Formula & Case & Functional & Remark & ΔE$_{rxn}$ for passivation at E$_{F}$ = (E$_{C}$ + E$_{V}$)/2 of Si$_{0.75}$Ge$_{0.25}$ (molecular Cl$_{2}$ reservoir, negative = exothermic) [eV] & Passivation ΔE (exothermic negative) for reaction with HCl giving off 1/2 H$_{2}$, Fermi level at gap center of Si$_{0.75}$Ge$_{0.25}$ [eV] \\
\hline
Si dangling bond (backed by three Si) with added Cl near the interface of SiO2 on Si0.75Ge0.25(001) strained to Si & Si$_{0.75}$Ge$_{0.25}$ side of interface 2, d = 0.8 Å & HSE06 & one site in one model; the site was built around H, so may be tight; a lower structure may be missing; not checked against measurements & -1.98 & -1.00 \\